{"compound": "Ru", "space_group": "P63/mmc", "system": "interstitial B", "method": "r²SCAN", "remark": "not checked against measurements", "ΔEf relative to the most stable B site [eV]": 0.00}
{"compound": "niobium metal", "space_group": "Im-3m, cubic", "system": "boron interstitial (B_{i})", "method": "r²SCAN", "remark": "not checked against measurements", "ΔEf relative to the most stable B site [eV]": 0.00}
{"compound": "copper dialuminide", "space_group": "I4/mcm, tetragonal", "system": "boron displaced off-center from the aluminum lattice site", "method": "GGA-PBEsol", "remark": "not checked against measurements", "defect formation energy relative to the lowest-energy B site at the Cu-rich limit where a native defect becomes spontaneous [eV]": 0.52, "defect formation energy relative to the lowest-energy B site at the Al-rich limit where a native defect becomes spontaneous [eV]": 1.24, "defect formation energy relative to the lowest-energy B site, with chemical potentials halfway between their extremes [eV]": 0.74}
{"compound": "vanadium disilicide", "space_group": "P6222, hexagonal", "system": "silicon-site boron (B_{Si})", "method": "r²SCAN", "remark": "not checked against measurements", "defect formation energy relative to the lowest-energy B site at the V-rich limit where a native defect becomes spontaneous [eV]": 0.00, "defect formation energy relative to the lowest-energy B site at the Si-rich limit where a native defect becomes spontaneous [eV]": 0.98, "defect formation energy relative to the lowest-energy B site, with chemical potentials halfway between their extremes [eV]": 0.10}